Computed values

Crystal & Space group & Functional & Result \\
\hline
Sc4Cu3Ag & P4/mmm & r2SCAN & principal EFG component V$_{zz}$ at the Ag site -2.18 ×10²¹ V/m²; EFG asymmetry parameter η at the Ag site 0.00 \\
Hf2Zn3In3 & Pmmm & r2SCAN & principal EFG component V$_{zz}$ at the Hf site -2.86 ×10²¹ V/m²; EFG asymmetry parameter η at the Hf site 0.43; modulus of the hafnium nuclear quadrupole coupling e²Qq/h 233 MHz; highest zero-field quadrupole resonance frequency of the Hf nuclei 49.0 MHz \\
CTe$_{2}$V$_{2}$ & R$\bar{3}$m, rhombohedral & r2SCAN+rVV10 & principal EFG component V$_{zz}$ at the V site 0.59 ×10²¹ V/m²; EFG asymmetry parameter η at the V site 0.00; modulus of the vanadium nuclear quadrupole coupling e²Qq/h 0.740 MHz; highest zero-field quadrupole resonance frequency of the V nuclei 0.159 MHz; principal EFG component V$_{zz}$ at the C site 0.29 ×10²¹ V/m²; EFG asymmetry parameter η at the C site 0.00 \\
Pd$_{3}$Pt$_{4}$Ta & I4/mmm, tetragonal & r2SCAN & principal EFG component V$_{zz}$ at the Ta site -8.90 ×10²¹ V/m²; EFG asymmetry parameter η at the Ta site 0.00; modulus of the tantalum nuclear quadrupole coupling e²Qq/h 682 MHz; highest zero-field quadrupole resonance frequency of the Ta nuclei 146 MHz \\